Simulation summary

With WC, we obtain for CoAu7 (space group Fm-3m) (remark: not the ground state; doubtful) a total magnetic moment per atom of 0.2 μB/atom.
Calculations on α-ZrCr2 with WC yield an average DOS within approximately ±0.2 eV of the Fermi level of 0.671 states/eV per atom.
With HSE12s, we obtain for MnPd8 (space group I4/mmm) (collinear AFM, moments changing sign from one (001) plane to the next) (remark: doubtful: it includes the strain energy of another functional's geometry) a total energy relative to the ferromagnetically initialized calculation of 288.9 meV per Mn atom.
Calculations on TaPtNi2 (space group P4/mmm) with HSE12s yield a Debye temperature Θ_D from the average sound velocity of 345.5 K.
With DSH, we obtain for C5H4Br2OS2 (space group C2/c) (at 4 GPa) a theoretical bandgap of 3.8 eV.
Calculations on Sc6MgZnO2 (space group Fm-3m) (+0.8% (110) biaxial strain) with r2SCAN meta-GGA yield a density of 3.736 g/cc, an average nearest-neighbor distance of 2.393 angstrom, a shortest bond length from Zn to its first coordination sphere of 3.109 angstrom, a longest Zn–X distance (X = first-shell neighbor) of 3.145 angstrom and a strain perpendicular to the (110) plane of -0.356 %.
Calculations on HfFeRhIn (space group F-43m) with DFT (PBEsol) yield an average DOS within approximately ±0.4 eV of the Fermi level of 0.438 states/eV per atom.
With r2SCAN meta-GGA, we obtain for ZnSc2GeO6 (space group P4/mmm) a V/N of 11 A^3/atom.
With optB86b-vdW, we obtain for MgZrRhIn (space group F-43m) an incompressibility of 122 GPa.
Calculations on orthorhombic MnAl6 (uniaxial [010] strain of -2.4%) with DFT (PBEsol) yield an average DOS within approximately ±0.4 eV of the Fermi level of 0.322 states/eV per atom, a strain-induced change in total energy of 4.946 meV atom⁻¹ and a σ_uniaxial (tensile > 0) of -4.468 GPa.
With r2SCAN meta-GGA, we obtain for silver indium sulfide (space group Pmn21) an average DOS within approximately ±0.4 eV of the Fermi level of 0.056 states/eV per atom.
With DFT (PBEsol), we obtain for Mn3Fe2Pt (space group P3m1) (remark: not the ground state; doubtful) a total magnetic moment per atom of 0.4 μB/atom.
Calculations on XeC2O4F2 (space group C2/m) (under 3 GPa pressure) with rVV10 yield a theoretical lowest direct bandgap of 2.967 eV.
With PBEsol+DMFT, we obtain for FeCu2 (space group P21/m) (remark: not the ground state) a theoretical bandgap of 0.0 eV.
Calculations on C4H4I2ZnN2 (space group Imma) (at 1.5 GPa) with r2SCAN+D3(BJ) yield a theoretical lowest direct bandgap of 1.818 eV.
Calculations on cubic TiS2 (space group Fd-3m) (-2.4% uniaxial strain along [001], other dimensions held) with WC yield a strain-induced change in total energy of 2.905 meV atom⁻¹ and a σ_uniaxial (tensile > 0) of -2.182 GPa.
Calculations on PtMoO4 (space group Pnc2) with r2SCAN meta-GGA yield a density of 8.378 g/cc and an average nearest-neighbor distance of 1.896 angstrom.
With r2SCAN+rVV10, we obtain for Sb3Te4 (space group R-3m) a theoretical bandgap of 0.0 eV.
With HSE06 hybrid DFT, we obtain for ZnGd3O (space group R-3m) (fixed MgGd3O cell) an average DOS within approximately ±0.4 eV of the Fermi level of 0.555 states/eV per atom and a largest atomic spin magnetic moment of 7.118 μB.
Calculations on cyclohexasulfur (sulfur) (+1.5% (0001) biaxial strain) with HSE06+D3 yield a theoretical bandgap of 3.4 eV. In the lab, unstrained S (orthorhombic, Fddd) shows a band gap of 2.6 eV.
Calculations on α-PbO2-type SnO2 (space group Pbcn) (-4.5% biaxial strain in the (100) plane, other dimensions held) with SCAN yield an effective mass of electrons of 0.24 m0. Experiment gives unstrained SnO2 (P42/mnm) an electron mass of 0.3 m_e (density-of-states).
Calculations on BaAgPb6 (space group P4/mmm) with DFT (PBEsol) yield a V/N of 32 A^3/atom.
Calculations on Ta4VW (space group C2/m) (+1.5% [010]/[001] shear strain) with r2SCAN meta-GGA yield an average nearest-neighbor distance of 2.745 angstrom, a shortest bond length from Ta to its first coordination sphere of 2.743 angstrom and a longest Ta–X distance (X = first-shell neighbor) of 3.342 angstrom.
Calculations on Y3CoO (space group P4/mbm) with r2SCAN meta-GGA yield a formation energy from the elements of -1.2 eV per atom.
With MACE-MPA-0+D3(BJ) (machine-learned potential), we obtain for HgCd4Se2Te3 (space group R3m) an incompressibility of 41 GPa.
Calculations on ScBiO2 (space group R-3m) with MACE-MPA-0 (machine-learned potential) yield a formation energy from the elements of -2.5 eV per atom.
With HSE06 hybrid DFT, we obtain for HfPtGe (space group Pnma) (+0.5% biaxial strain in the (010) plane) a V/N of 17 A^3/atom.
Calculations on La3Al4Ge2 (space group C2/m) with r2SCAN+SOC yield a formation energy from the elements of -0.7 eV per atom.
Calculations on Ca2CdO3 (space group Immm) with HSE06 hybrid DFT yield an incompressibility of 123 GPa.
With r2SCAN+D3(BJ), we obtain for Ti2PdS6 (space group P-1) (remark: doubtful) a hole eff. mass (directional harmonic avg.) of 1.082 m0.
With r2SCAN meta-GGA, we obtain for SnGaH5 (space group Immm) an average DOS within approximately ±0.2 eV of the Fermi level of 0.158 states/eV per atom.
With DFT (PBEsol), we obtain for lanthanum disilicate (space group Fd-3m) an incompressibility of 207 GPa.